DFT results

Within r2SCAN, Sr2Cu6Sn [C2/m] is found to have a DOS near EF (about ±0.2 eV) of 0.391 states/eV per atom.